DFT results

Q: What does r2SCAN give for monoclinic Co3Ru2 (#12)?
A: The density of states within about 0.2 eV of the Fermi energy is 0.938 states/eV per atom, the spin polarisation in the vicinity of the Fermi level is -2.27 % and the maximum local spin moment is 1.999 μ_B.

Task: estimate the r2SCAN+D3(BJ) result for an ultrathin sheet of monoclinic Mo2SeTe3 (#6) (2 layers).
Answer: density of states within about 0.2 eV of the Fermi energy 0.218 states/eV per atom

Task: estimate the r2SCAN-L result for cubic BiInAg (#216) (remark: doubtful).
Answer: density of states within about 0.2 eV of the Fermi energy 0.614 states/eV per atom and average electron speed at the Fermi level 7.982 10⁵ m/s

Task: estimate the PBEsol result for a (001)-cut slab of Sn6Fe4Y (about 9 Å thick (on the ordered crystal's own axes), with Ge for the outermost Sn).
Answer: density of states within about 0.2 eV of the Fermi energy 0.793 states/eV per atom, spin polarisation in the vicinity of the Fermi level -30.11 % and maximum local spin moment 1.746 μ_B

Task: estimate the N12 result for the (100) surface of orthorhombic Pt2FeZr5 (#55) (10.7 Å film).
Answer: density of states within about 0.2 eV of the Fermi energy 0.871 states/eV per atom

Q: What does HSE06 give for the (010) surface of orthorhombic Ir5Ti (#65) (11.6 Å film)?
A: The density of states within about 0.2 eV of the Fermi energy is 0.758 states/eV per atom.

Q: What does PBEsol give for the (010) surface of monoclinic CoNb2Si2 (#12) (5.5 Å film)?
A: The density of states within about 0.2 eV of the Fermi energy is 1.048 states/eV per atom.

Task: estimate the r2SCAN+rVV10 result for an ultrathin sheet of hexagonal PtTe2 (#186) (4 layers).
Answer: density of states within about 0.2 eV of the Fermi energy 0.280 states/eV per atom